First-principles data

- beta-Si3N4 in P63/m, Bi on Si's site, charge 0, spin 1/2, about Cs symmetry, nucleus: Bi with 4 N at 2.09 to 2.11 Å, part of the defect, 2.11 Å from the atom with the most spin: r²SCAN on HSE06 geometries (remark: this charge is never the stable one; the isotropic part lacks core polarization) isotropic ²⁰⁹Bi hyperfine coupling a 24847 MHz, anisotropic ²⁰⁹Bi hyperfine constant b (A∥ = a + 2b) -34.2 MHz